First-principles data

1. SnTa4O11 (space group P6322): r²SCAN mass density 8.08 g/cc, energy relative to competing phases 17 meV atom⁻¹, cohesive energy E_c 7.02 eV/atom
2. La2ZrO5 (space group Pnma, #62): r²SCAN mass density 5.65 g/cc, cohesive energy E_c 7.21 eV/atom
3. PbY2O5 (space group Pnma, #62), (031) face: r²SCAN valence band maximum below the vacuum level 6.01 eV
4. Ba2ScInSnO3 (space group P4/nmm, #129), (203) face: r²SCAN surface energy γ 0.59 J m-2
5. HfGeO4 (space group P1): r²SCAN net magnetization 0.00 μ_B/atom
6. kesterite Cu2ZnSiS4, H interstitial: r²SCAN, against HSE06's band edges E_C − E_D 1.60 eV, E_A − E_V 1.38 eV, energy separation between the deepest defect level and the nearest band edge 1.38 eV, formation energy of interstitial H⁺ with the Fermi level at the valence band maximum 0.79 eV
7. KNaIr4Zn2Si4 (space group Pmma, #51): r²SCAN+rVV10 shear modulus 41 GPa, elastic modulus 99 GPa
8. Na2Fe2Co5Ni3P6 (space group P-4m2): r²SCAN mass density 5.84 g/cc, energy relative to competing phases 44 meV atom⁻¹, cohesive energy E_c 4.31 eV/atom, N(E_F) 0.35 per eV per atom
9. ThPd2Si2 (space group I4/mmm, #139), (112) face, sites: 2: the study of adsorption in the RPA (on RPBE's orbitals and structures) RPA energy of atop CO relative to its most stable non-atop site -0.03 eV
10. calcite-type MgCO3, ion: Cu, by: interstitial, directions: 1: r²SCAN (on a learned potential's structures, which DFT didn't relax again where its forces were small, with any size correction from that potential's own relaxations) migration energy E_m of Cu_i along the easiest route 0.75 eV
11. Ta7MoN8 (space group P-6m2, #187): GGA-PBEsol mass density 14.53 g/cc, energy relative to competing phases 18 meV atom⁻¹, N(E_F) 0.14 per eV per atom
12. AgScZrTiTe6 (space group P312, #149), (0001) face: the study of adsorption in HSE06+D4 (starting from r²SCAN's structures) ΔE_ads of H (HSE06-D4) 1.02 eV, energy of adsorption of CO from the D4-corrected HSE06 hybrid functional -0.70 eV, difference in adsorption energies (H minus CO) at the HSE06-D4 level 1.72 eV
13. Co2AlSi (space group Fm-3m, #225): r²SCAN shear modulus 123 GPa, elastic modulus 312 GPa
14. Mn3Ir3Pd2 (space group P4mm): r²SCAN bulk modulus B_0 194 GPa
15. Ag2CdSiTe2Se2 (space group C2, #5): r²SCAN+rVV10 mass density 5.73 g/cc, energy relative to competing phases 60 meV atom⁻¹, cohesive energy E_c 3.15 eV/atom
16. YPd4Cu6Au2 (space group Cm, #8), (100) face: RPBE (remark: on the YPd3Au side of (100), C next to Pd, O to Pd and Y) ΔE‡(CO2* dissociation, RPBE) 1.48 eV, RPBE activation energy for CO2 dissociation from the gas phase 0.78 eV, DFT-RPBE transition state energy for dissociative chemisorption of CO2 0.78 eV
17. ZrPtGa2 (space group Cmcm, #63), (021) face: r²SCAN electron work function 3.88 eV
18. PrSmAl2O6 (space group R32, #155): HSE06 (remark: 4f levels left out) calculated minimum direct band gap 5.89 eV
19. GeVO4 (space group Cmcm, #63): HSE06 (remark: the magnetic order is undecided) net magnetization 0.00 μ_B/atom
20. Sr2NF (space group R-3m, #166): r²SCAN volume per atom 18.8 Å³/atom
21. CuAl5O8 (space group F-43m, #216): the study of doping limits (r²SCAN, against HSE06's band edges) VBM-referenced Fermi energy at the hole-doping limit -0.15 eV, n-type pinning energy below the CBM 4.14 eV
22. Hf29TiO32N18 (space group Cm): HSE06 calculated minimum direct band gap 1.37 eV, bandgap calculated with spin–orbit coupling (SOC) 1.34 eV
23. Ba6SrO7 (space group R-3, #148): r²SCAN net magnetization 0.00 μ_B/atom
24. LuWO4Cl (space group P-1, #2): r²SCAN volume per atom 16.8 Å³/atom